Within HSE06 ΔSCF, an N atom (bonded to 4 Si at 1.85 to 2.07 Å; 3.2 Å from the defect's centre; 5.5 Å into the amorphous Si3N4 from the interface at the N face (000-1) of GaN) at an N vacancy (charge +3; 3.7 Å into the amorphous Si3N4 from the interface at the Ga face (0001) of GaN) in a stack of Si3N4 on polar-face GaN (remark: atoms' shifts narrowly missed their lab check; one small model of the interface; includes a wider rearrangement of the stack; a bond of the stack has broken; a lower structure may be missing) is found to have a N 1s CLS vs. the same atom with the defect absent of 2.27 eV.
Within PBEsol ΔSCF on r2SCAN+rVV10 geometries, an N atom (bonded to 2 C and Ta, and to Si of the surface) of intact adsorbed Ta(NMe2)5 on Si-terminated bare CoSi2(111) surface (outermost trilayer Si-Co-Si) (at a coverage of 0.91/nm²) (remark: not checked against measurements; at best metastable, as a reacted form is lower) is found to have a core-level N 1s binding-energy shift (relative to N bonded to 2 C and Ta in gaseous Ta(NMe2)5, a mean over 5 such atoms, after adding the adsorbate-free surface's work function) of 1.26 eV.
Within r2SCAN ΔSCF, N on S's site next to Re on Mo's site in 2H-MoS2 (P63/mmc) (2H polytype, at the measured lattice, charge 0, atom: N with 1 Re at 2.02 Å and 2 Mo at 2.03 Å, part of the defect) (remark: such values missed their lab check) is found to have a N 1s binding energy minus that of nitrogen substituting for sulfur in charge state -1 of 0.68 eV, an initial-state N 1s binding-energy shift with respect to the N_S defect with charge -1 of 0.68 eV and a final-state component of the N 1s CLS (vs. N_S with q = -1) of 0.00 eV.
Within HSE06 ΔSCF, an N atom (bonded to 3 Si at 1.74 to 1.80 Å; 1.5 Å from the defect's centre; 4.6 Å into the amorphous Si2N2O from the interface) at an N vacancy (charge +1; 4.6 Å into the amorphous Si2N2O from the interface) in a stack of Si2N2O on (001)-oriented Si (remark: atoms' shifts narrowly missed their lab check; one small model of the interface) is found to have an E_B − ⟨E_B⟩ for N 1s (average taken inside the amorphous Si2N2O without the defect) of 0.60 eV.
Within PBEsol ΔSCF on r2SCAN+rVV10 geometries, an N atom (bonded to 2 C and Hf, and to Mo of the surface; one of 2 alike) of intact adsorbed HfCp(NMe2)3 on Mo(110)-(2×1)-O (θ = 1/2, 3-fold hollow sites) (at a coverage of 0.89/nm²) (remark: not checked against measurements; at best metastable, as a reacted form is lower) is found to have a core-level N 1s binding-energy shift (relative to N bonded to 2 C and Hf in gaseous HfCp(NMe2)3, a mean over 3 such atoms, after adding the adsorbate-free surface's work function) of 0.38 eV.
An N atom (in a molecule with no bond to the surface; bonded to C and W; one of 2 alike) of intact adsorbed W(NtBu)2(NMe2)2 on β-Si3N4(0001) slab terminated by 6.0 NH2 and 6.0 NH per square nanometer of surface (at a coverage of 0.67/nm²) was studied in HSE06 ΔSCF on r2SCAN+rVV10 geometries (remark: not checked against measurements), where its core-level N 1s binding-energy shift (relative to N bonded to C and W in gaseous W(NtBu)2(NMe2)2) equals -0.72 eV.
Within PBEsol ΔSCF on r2SCAN geometries, O on N's site next to Sc on Ga's site in wurtzite GaN (P63mc) (charge +1, atom: N with 3 Ga at 1.94 to 1.95 Å and 1 Sc at 2.06 Å, 2.1 Å from the defect) (remark: such values missed their lab check) is found to have a N 1s core-level binding energy shift from the defect-free crystal of 0.06 eV.
Within r2SCAN ΔSCF on r2SCAN+rVV10 geometries, an N atom (bonded to 5 Ta of the surface) of adsorbed atomic N on bare Ta(110) slab (at a coverage of 0.81/nm²) (remark: not checked against measurements) is found to have a shift in N 1s core ionisation energy (binding energy plus adsorbate-free surface work function) relative to nitrogen attached to 3 H in NH3 gas of -3.55 eV, an initial-state N 1s binding energy shift (vs. N bound to 3 H in gaseous NH3, work function of the adsorbate-free surface added) of 1.73 eV and a final-state (FS) term of the N 1s CLS (ref. N bound to 3 H in NH3 gas, adsorbate-free surface WF added) of -5.28 eV.
Within PBEsol ΔSCF on r2SCAN+rVV10 geometries, an N atom (in C11H25HfN3; bonded to H, 2 C and Hf) of reacted HfCp(NMe2)3 (turned into C11H25HfN3 (with H2 from the slab, on O)) on hydroxylated (010) surface of β-Ga2O3 with OH densities of 5.8 nm⁻² (terminal) and 5.8 nm⁻² (bridging) (at a coverage of 0.73/nm²) (remark: not checked against measurements; other products may be lower) is found to have a core-level shift of N 1s, referenced to N bonded to 2 C and Hf in isolated HfCp(NMe2)3, mean of 3 such atoms of 2.56 eV.
Within PBEsol ΔSCF on r2SCAN+rVV10 geometries, an N atom (bonded to 2 C and Ta; N-C 1.45 Å, N-Ta 2.04 Å) of intact adsorbed Ta(NMe2)5 on fluorinated monoclinic HfO2(-111), with 18.3 F per nm² (coverage 0.76 per nm²) (remark: not checked against measurements; the surface is metastable, as it has a lower form; a bond of the surface opens) is found to have a N 1s core-level shift referenced to N with 2 C neighbours and one Ta neighbour in Ta(NMe2)5 vapour, averaged over 5 such atoms of 2.91 eV.
Within r2SCAN ΔSCF on HSE06 geometries, an N atom (bonded to 1 H at 1.03 Å and 3 Si at 1.84 to 1.89 Å; 3.4 Å from the defect's centre; 1.4 Å into the amorphous Si3N4 from the interface) at interstitial H (charge +1; 0.4 Å into the amorphous Si3N4 from the interface) in a stack of Si3N4 on Si(001) (remark: atoms' shifts narrowly missed their lab check; one small model of the interface; a bond of the stack has broken) is found to have an E_B − ⟨E_B⟩ for N 1s (average taken inside the amorphous Si3N4 without the defect) of 1.92 eV.
An N atom (in C7H12HfNO; bonded to 2 C and Hf, and to Zr of the surface) of the adsorbed product of the step O-Hf(C5H5)(NMe2)2* + H2O → O-Hf(C5H5)(NMe2)(OH)* + HNMe2 (earlier: HfCp(NMe2)3 binds at O-H and loses NMe2 as HNMe2) on hydroxylated m-ZrO2(-111) at a bridging OH coverage of 4.5 nm⁻² (at a coverage of 0.75/nm²) was studied in PBEsol ΔSCF on r2SCAN+rVV10 geometries (remark: not checked against measurements; the product may have lower forms), where its core-level shift of N 1s, referenced to N bonded to 2 C and Hf in isolated HfCp(NMe2)3, mean of 3 such atoms equals -0.01 eV.
Within HSE06 ΔSCF on r2SCAN+rVV10 geometries, an N atom (in C8H26N4Sn; bonded to 2 C and Sn; accepting an H bond from O) of reacted Sn(NMe2)4 (turned into C8H26N4Sn (with H2 from the slab, on Ge)) on Si0.5Ge0.5(100) with all dimers as OH–Si–Ge–H, alternating in orientation along the row (at a coverage of 0.82/nm²) (remark: not checked against measurements; one random arrangement of the alloy; other products may be lower) is found to have a shift in N 1s binding energy from that of N bonded to 2 C and Sn in tetrakis(dimethylamido)tin(IV) vapour of -0.46 eV.
An N atom (in a molecule with no bond to the surface; bonded to 3 C; one of 2 alike) of intact adsorbed 1,3-dimethylimidazol-2-ylidene on trimethylsilylated α-cristobalite SiO2(101) (2.4 OSiMe3/nm², 2.4 OH/nm²) (at a coverage of 0.61/nm²) was studied in PBEsol ΔSCF on r2SCAN+rVV10 geometries (remark: not checked against measurements; one of several forms of this termination), where its ΔBE of N 1s vs. 3-fold C-coordinated N in gas-phase IMe carbene equals 0.04 eV.
Within r2SCAN ΔSCF on r2SCAN+rVV10 geometries, an N atom (bonded to C and Ta) of intact adsorbed Ta(NtBu)(NEt2)3 on clean α-Al2O3(0001) slab (at a coverage of 0.73/nm²) (remark: not checked against measurements; partly dissociated, with a bond stretched by over 18%) is found to have a core-level N 1s binding-energy shift (relative to N bonded to C and Ta in gaseous Ta(NtBu)(NEt2)3) of 0.69 eV, an initial-state part of the N 1s shift (relative to N bonded to C and Ta in gaseous Ta(NtBu)(NEt2)3) of 1.41 eV and a final-state (screening) part of the N 1s shift (relative to N bonded to C and Ta in gaseous Ta(NtBu)(NEt2)3) of -0.72 eV.
Within r2SCAN ΔSCF on r2SCAN+rVV10 geometries, an N atom (bonded to 2 C and Hf; N-C 1.45 Å, N-Hf 2.00 Å) of intact adsorbed HfCp(NMe2)3 on silicon (100) surface in the 2×1 reconstruction with one fluorine atom bonded to each dimer atom (at a coverage of 0.85/nm²) (remark: not checked against measurements; partly dissociated, with a bond stretched by over 18%; at best metastable, as a reacted form is lower) is found to have a core-level shift of N 1s, referenced to N bonded to 2 C and Hf in isolated HfCp(NMe2)3, mean of 3 such atoms of 1.10 eV, an initial-state contribution to the N 1s core-level binding-energy shift relative to N bonded to 2 C and Hf in gaseous HfCp(NMe2)3, averaged over 3 such atoms of 2.23 eV and a final-state contribution to the N 1s core-level shift vs. N bonded to 2 C and Hf in gas-phase HfCp(NMe2)3, averaged over 3 such atoms of -1.13 eV.
An added N atom (bonded to 3 Si at 1.83 to 1.87 Å; 0.8 Å into the Si from the interface) at a Si dangling bond (backed by three Si, a centre of the Pb family) with N in place of the Si (charge 0; 0.8 Å into the Si from the interface) in a stack of Si4O5N2 on (001)-oriented Si was studied in HSE06 ΔSCF (remark: atoms' shifts narrowly missed their lab check; one small model of the interface; includes this model's interface dipole), where its E_B − ⟨E_B⟩ for N 1s (average taken inside the amorphous Si4O5N2 without the defect) equals -0.23 eV.
Within r2SCAN ΔSCF on r2SCAN+rVV10 geometries, an N atom (in C9H17N2Zr; bonded to 2 C and Zr; one of 2 alike) of the adsorbed product of the step O-H* + ZrCp(NMe2)3 → O-Zr(C5H5)(NMe2)2* + HNMe2 on amorphous Ta2O5 surface with OH at an areal density of 4.7 nm⁻² (at a coverage of 0.79/nm²) (remark: not checked against measurements; one small patch, and a learned potential made the glass; the surface is metastable, as it has a lower form; the product may have lower forms) is found to have a N 1s core-level shift (CLS) vs. gas-phase CpZr(NMe2)3 N bonded to 2 C and Zr, mean of 3 alike atoms of -0.13 eV, an initial-state part of the N 1s shift (relative to N bonded to 2 C and Zr in gaseous ZrCp(NMe2)3, a mean over 3 such atoms) of 0.62 eV and a final-state (screening) part of the N 1s shift (relative to N bonded to 2 C and Zr in gaseous ZrCp(NMe2)3, a mean over 3 such atoms) of -0.75 eV.
An N atom (bonded to 3 Ga at 1.86 to 1.88 Å; 0.0 Å from the defect's centre; 1.0 Å into the Al0.25Ga0.75N from the interface at the N face (000-1) of Al0.25Ga0.75N) at an N dangling bond (backed by three Ga) (charge -1; 1.0 Å into the Al0.25Ga0.75N from the interface at the N face (000-1) of Al0.25Ga0.75N) in a stack of Al2O3/Al0.25Ga0.75N(0001) was studied in PBEsol ΔSCF on HSE06 geometries (remark: atoms' shifts narrowly missed their lab check; one small model of the interface; the glass has partly ordered), where its N 1s CLS vs. the same atom with the defect absent equals -2.39 eV, its initial-state contribution to the N 1s core-level shift relative to the same atom without the defect equals -1.91 eV and its final-state component of the N 1s CLS vs. the same atom in the defect-free cell equals -0.48 eV.
Within r2SCAN ΔSCF on r2SCAN+rVV10 geometries, an N atom (in C8H24N4Ta; bonded to 2 C and Ta; N-C 1.45 to 1.46 Å, N-Ta 1.96 Å; one of 2 alike) of the adsorbed product of the step Ta(NMe2)5 → Ta(NMe2)4* + NMe2* on unpassivated germanium (100) in the p(2×2) tilted-dimer structure (at a coverage of 0.78/nm²) (remark: not checked against measurements; the product may have lower forms) is found to have a N 1s core-level shift referenced to N with 2 C neighbours and one Ta neighbour in Ta(NMe2)5 vapour, averaged over 5 such atoms of 0.52 eV, an initial-state N 1s chemical shift relative to N bonded to 2 C and Ta in gaseous PDMAT, averaged over 5 such sites of 2.26 eV and a final-state component of the N 1s XPS shift relative to N with 2 C and Ta neighbors in gaseous pentakis(dimethylamido)tantalum, a mean over 5 such atoms of -1.74 eV.
An N atom (in C6H18HfN3; bonded to 2 C and Hf; one of 3 alike) of the adsorbed product of the step O-H* + Hf(NMe2)4 → O-Hf(NMe2)3* + HNMe2 on hydroxylated wurtzite ZnO(10-10) bearing terminal OH, bridging OH and H2O at 3.0, 3.0 and 3.0 per nm² respectively (at a coverage of 0.75/nm²) was studied in r2SCAN ΔSCF on r2SCAN+rVV10 geometries (remark: not checked against measurements; the product may have lower forms), where its N 1s binding energy shift relative to N bonded to 2 C and one Hf in gas-phase TDMAH equals -1.04 eV, its N 1s core-level shift in the initial-state approximation, referenced to N bonded to 2 C and Hf in gas-phase Hf[N(CH3)2]4 equals -0.17 eV and its final-state relaxation part of the N 1s chemical shift relative to N bonded to 2 C and one Hf in an isolated Hf(NMe2)4 molecule equals -0.87 eV.
Within RPBE ΔSCF on r2SCAN+rVV10 geometries, an N atom (bonded to 2 C and Sn; one of 2 alike) of intact adsorbed Sn(NMe2)4 on bare Al(111) (coverage 0.91 per nm²) (remark: not checked against measurements; partly dissociated, with a bond stretched by over 18%; at best metastable, as a reacted form is lower; a charge-transfer final state, so the main line may lie higher) is found to have a work-function-corrected N 1s binding energy shift (adsorbate-free surface Φ added) from N bonded to 2 C and Sn in tetrakis(dimethylamido)tin(IV) vapour of -1.71 eV.
Within HSE06 ΔSCF on r2SCAN geometries, the Sc_Al–V_Al center in AlN (charge -3, atom: N with 3 Al at 1.78 to 1.80 Å, 2.1 Å from the defect) (remark: such values missed their lab check) is found to have a N 1s core-level binding energy shift from the defect-free crystal of -3.01 eV.
An N atom (bonded to 1 H at 1.01 Å and 3 Ga at 1.93 to 1.95 Å; bonded to the added H; 0.9 Å into the GaN from the interface at the N face (000-1) of GaN) at interstitial H (charge +1; 0.1 Å into the amorphous SiO2 from the interface at the N face (000-1) of GaN) in a stack of SiO2 on polar-face GaN was studied in PBEsol ΔSCF on HSE06 geometries (remark: atoms' shifts narrowly missed their lab check; one small model of the interface), where its N 1s CLS vs. the same atom with the defect absent equals 0.56 eV, its initial-state contribution to the N 1s core-level shift relative to the same atom without the defect equals 0.08 eV and its final-state component of the N 1s CLS vs. the same atom in the defect-free cell equals 0.48 eV.
Within RPBE ΔSCF on r2SCAN+rVV10 geometries, an N atom (in C8H24N4Ta; bonded to 2 C and Ta; one of 4 alike) of the adsorbed product of the step Ta(NMe2)5 → Ta(NMe2)4* + NMe2* on bare Cu(111) slab (at a coverage of 1.14/nm²) (remark: not checked against measurements; the product may have lower forms; the hole is probably overscreened in this small cell) is found to have a core-level N 1s binding-energy shift (relative to N bonded to 2 C and Ta in gaseous Ta(NMe2)5, a mean over 5 such atoms, after adding the adsorbate-free surface's work function) of 0.78 eV.
Within r2SCAN ΔSCF on r2SCAN+rVV10 geometries, an N atom (in C6H16N2Zr; bonded to 2 C and Zr; accepting an H bond from O; one of 2 alike) of the adsorbed product of the step O-H* + O-Zr(NEtMe)3* → (O)2Zr(NEtMe)2* + HNEtMe (earlier: Zr(NEtMe)4 binds at O-H and loses NEtMe as HNEtMe) on hydroxylated hexagonal La2O3(0001) (10.0 OH/nm²) (at a coverage of 0.83/nm²) (remark: not checked against measurements; one of several forms of this termination; the surface is metastable, as it has a lower form; the product may have lower forms; a little less sure, as it converged slowly) is found to have a ΔE_B(N 1s) relative to N bound to 2 C and Zr in TEMAZr vapor of -1.88 eV and a final-state (screening) part of the N 1s shift (relative to N bonded to 2 C and Zr in gaseous Zr(NEtMe)4) of -0.69 eV.
Within HSE06 ΔSCF on r2SCAN+rVV10 geometries, an N atom (in C10H31N5Ta; bonded to H, 2 C and Ta; donating an H bond to O) of reacted Ta(NMe2)5 (turned into C10H31N5Ta (with H from the slab, on Ga and O)) on amorphous InGaZnO4 with 6.9 OH per nm² (coverage 0.86 per nm²) (remark: not checked against measurements; one small patch, and a learned potential made the glass; the surface is metastable, as it has a lower form; other products may be lower) is found to have a N 1s core-level shift referenced to N with 2 C neighbours and one Ta neighbour in Ta(NMe2)5 vapour, averaged over 5 such atoms of 1.03 eV.
Within HSE06 ΔSCF, an N atom (bonded to 3 Si at 1.66 to 1.80 Å; 2.6 Å from the defect's centre; 4.0 Å into the amorphous Si3N4 from the interface) at interstitial O (charge -2; 3.2 Å into the amorphous Si3N4 from the interface) in a stack of SiO2/Si3N4 interface (remark: atoms' shifts narrowly missed their lab check; one small model of the interface; not converged with the cell's size) is found to have a N 1s CLS vs. the same atom with the defect absent of -1.22 eV.
Within PBEsol ΔSCF on r2SCAN geometries, the N_C–N_C center in 4H-SiC (P63mc, no. 186) (4H polytype, charge 0, on the C site with 4 Si at 1.89 Å and the C site with 4 Si at 1.88 to 1.90 Å, atom: N with 3 Si at 1.79 to 1.80 Å, part of the defect) (remark: such values missed their lab check) is found to have a N 1s binding energy minus that of nitrogen substituting for carbon in charge state +1 of -1.60 eV.
An N atom (in C6H14NSi; bonded to 2 C and Si) of reacted SiH3(NiPr2) (split into C6H14NSi (on Pd) and 3 × H (on Pd)) on bare Pd(111) slab (at a coverage of 0.95/nm²) was studied in r2SCAN ΔSCF on r2SCAN+rVV10 geometries (remark: not checked against measurements; other products may be lower), where its N 1s CLS (reference: N bonded to 2 C and Si in SiH3(NiPr2) gas, WF of the adsorbate-free surface added) equals -0.39 eV, its initial-state part of the N 1s shift (relative to N bonded to 2 C and Si in gaseous SiH3(NiPr2), after adding the adsorbate-free surface's work function) equals 1.92 eV and its final-state (screening) part of the N 1s shift (relative to N bonded to 2 C and Si in gaseous SiH3(NiPr2), after adding the adsorbate-free surface's work function) equals -2.31 eV.
Within r2SCAN ΔSCF on r2SCAN+rVV10 geometries, an N atom (in C6H18N3O3Ti; bonded to 2 C and Ti; one of 3 alike) of the adsorbed product of the step O-Ti(NMe2)3* + O3 → O-Ti(NMe2)2(NMeCH2-OOOH)* (earlier: Ti(NMe2)4 binds at O-H and loses NMe2 as HNMe2) on TiO2(001) (anatase, hydroxylated, terminal OH at 4.7 nm⁻²) (at a coverage of 0.78/nm²) (remark: not checked against measurements; the real surface's full reconstruction is left out; the product may have lower forms) is found to have a ΔE_B(N 1s) relative to N bound to 2 C and Ti in TDMAT vapor of 0.47 eV, an initial-state part of the N 1s shift (relative to N bonded to 2 C and Ti in gaseous Ti(NMe2)4) of 1.31 eV and a final-state (screening) part of the N 1s shift (relative to N bonded to 2 C and Ti in gaseous Ti(NMe2)4) of -0.84 eV.
Within PBEsol ΔSCF on HSE06 geometries, an N atom (bonded to 4 Ga at 1.98 to 2.13 Å and 1 Al at 2.21 Å; 4.9 Å from the defect's centre; 1.2 Å into the Al0.25Ga0.75N from the interface at the Ga face (0001) of GaN) at an N vacancy (charge +3; 6.1 Å into the Al0.25Ga0.75N from the interface at the Ga face (0001) of GaN) in a stack of pseudomorphic Al0.25Ga0.75N on GaN(0001) (remark: atoms' shifts narrowly missed their lab check; one small model of the interface; the alloy is an ordered stand-in) is found to have a N 1s CLS vs. the same atom with the defect absent of 1.11 eV, an initial-state contribution to the N 1s core-level shift relative to the same atom without the defect of 1.24 eV and a final-state component of the N 1s CLS vs. the same atom in the defect-free cell of -0.13 eV.